Compound; Symmetry; Case; Theory; Result
La4Al2O; I4/mmm; -; r2SCAN+D3(BJ)-ATM; mean density of states in a window of roughly ±0.2 eV centred on E_F 0.697 states/eV per atom
ordered PbGe0.75Sn0.25; Cmm2; (100) in-plane biaxial strain of +1%; AM05; mean density of states in a window of roughly ±0.2 eV centred on E_F 0.278 states/eV per atom
TiO; P-62m; -; GGA-PBEsol; "mean density of states in a window of roughly ±0.2 eV centred on E_F 0.152 states/eV per atom; Voigt–Reuss–Hill shear modulus 144.5 GPa; modulus of elasticity (Hill average) 360.3 GPa; single-crystal elastic constant C11 415.7 GPa; single-crystal elastic constant C12 142.7 GPa; single-crystal elastic constant C13 146.2 GPa"
TiSi2; Cmmm; -; GGA-PBEsol; mean density of states in a window of roughly ±0.2 eV centred on E_F 0.345 states/eV per atom
HfMnIr2; Fm-3m; -; HSE; "mean density of states in a window of roughly ±0.2 eV centred on E_F 0.124 states/eV per atom; degree of spin polarisation around E_F 93.95 %; Voigt–Reuss–Hill shear modulus 88.61 GPa; modulus of elasticity (Hill average) 234.1 GPa; single-crystal elastic constant C11 281.4 GPa; single-crystal elastic constant C12 186.5 GPa"
Y2AuAg3; P4mm; -; TM; mean density of states in a window of roughly ±0.2 eV centred on E_F 0.404 states/eV per atom
ScNiLiAl; F-43m; -; GGA-PBEsol; "mean density of states in a window of roughly ±0.2 eV centred on E_F 0.942 states/eV per atom; average Fermi velocity 2.510 10⁵ m/s; Voigt–Reuss–Hill shear modulus 54.88 GPa; modulus of elasticity (Hill average) 137.9 GPa; single-crystal elastic constant C11 155.8 GPa; single-crystal elastic constant C12 63.69 GPa"
ZrTlAl2; P4/mmm; -; vdW-DF2; "mean density of states in a window of roughly ±0.2 eV centred on E_F 0.592 states/eV per atom; Voigt–Reuss–Hill shear modulus 17.46 GPa; modulus of elasticity (Hill average) 48.00 GPa; single-crystal elastic constant C11 81.16 GPa; single-crystal elastic constant C12 69.52 GPa; single-crystal elastic constant C13 44.47 GPa"
Ti2CoPt2Si4; P-3m1; -; HSE; "mean density of states in a window of roughly ±0.2 eV centred on E_F 0.516 states/eV per atom; Voigt–Reuss–Hill shear modulus 41.08 GPa; modulus of elasticity (Hill average) 114.3 GPa; single-crystal elastic constant C11 255.1 GPa; single-crystal elastic constant C12 151.1 GPa; single-crystal elastic constant C13 141.0 GPa"
VZnGa2; I-4m2; +2.4% [001] uniaxial strain, lateral dimensions fixed; vdW-DF3-opt2; "mean density of states in a window of roughly ±0.2 eV centred on E_F 0.474 states/eV per atom; average Fermi velocity 3.782 10⁵ m/s; E(ε) − E(0) 5.196 meV per atom; uniaxial normal stress (compression negative) 4.731 GPa"
BaY2Hg4; Immm; -; MGGAC; mean density of states in a window of roughly ±0.2 eV centred on E_F 0.701 states/eV per atom
BaCuGe2; R-3m; -; r²SCAN; "mean density of states in a window of roughly ±0.2 eV centred on E_F 0.321 states/eV per atom; average Fermi velocity 6.582 10⁵ m/s"
Ni3CuAl2; P3m1; +1.2% biaxial strain in the (11-20) plane; LDA; "mean density of states in a window of roughly ±0.2 eV centred on E_F 0.692 states/eV per atom; E(ε) − E(0) 3.289 meV per atom; average in-plane normal stress (+ tensile, − compressive) 3.726 GPa"
Pt3Ni3Cd2; Pmmm; no spin; BLYP; mean density of states in a window of roughly ±0.2 eV centred on E_F 1.229 states/eV per atom
Ti3Se4; C2/m; shear strain of +1.2% between the [010] and [001] directions; r2SCAN-L; "mean density of states in a window of roughly ±0.2 eV centred on E_F 0.712 states/eV per atom; degree of spin polarisation around E_F 23.86 %"
WCo2; C2/m; under 6 GPa; rMS-RPBEl; mean density of states in a window of roughly ±0.2 eV centred on E_F 1.006 states/eV per atom